Calculated properties

* InCrTe4 (P2/m, no. 10), -4.5% strain applied along the [010] axis: DFT (r2SCAN) DOS within ~0.4 eV of E_F 0.416 states/eV per atom, largest local magnetic moment (spin contribution) 2.694 Bohr magnetons
* D022 tantalum trialuminide: M06-SX DOS within ~0.2 eV of E_F 0.082 states/eV per atom
* ordered Ga0.2Al0.8As0.4Sb0.6 (I-4m2, no. 119), (001) plane strained biaxially by -1.5%, remaining dimensions unchanged: DFT (PBEsol) (remark: doubtful) electron effective mass 0.18 m0
* TiPdPt6 (C2/m): DFT (PBEsol) formation enthalpy -0.47 eV atom⁻¹